DFT results

r2SCAN+rVV10 gives a free-standing (101) film of 8 cation layers cut from polar orthorhombic (Pca21) HfO2 (polar axis c, with 1 × (O²⁻ added on the positive face and O²⁻ taken off on the negative face) per 36 Å² cell) (remark: not checked against measurements) a mean cation–anion bond length in cation layer 7 (numbered from the positively polarized face) of 2.112 Å and a mean cation–anion bond length in cation layer 8 (numbered from the positively polarized face) of 2.032 Å.

r2SCAN+rVV10 predicts that a freestanding (001)-oriented monoclinic Hf0.5Zr0.5O2 (P21/c) thin film with a thickness of 8 cation layers (alternating Hf/Zr planes, optimized in-plane lattice constants, areas from the as-cut cell, no adsorbates) (remark: not checked against measurements) has a ⟨d_bond⟩ in cation layer 7 from the higher-E_vac face of 2.114 Å and a ⟨d_bond⟩ in cation layer 8 from the higher-E_vac face of 2.054 Å.

r2SCAN+rVV10 predicts that an unsupported 8-cation-layer (101) slab cleaved from ferroelectric o-ZrO2 (Pca21) (1 N on O sites at the positive face and as many added H⁺ at the negative face per 37 Å² cell, polar c axis) (remark: not checked against measurements) has a mean cation–anion bond length in cation layer 7 (numbered from the positively polarized face) of 2.139 Å and a mean cation–anion bond length in cation layer 8 (numbered from the positively polarized face) of 2.078 Å.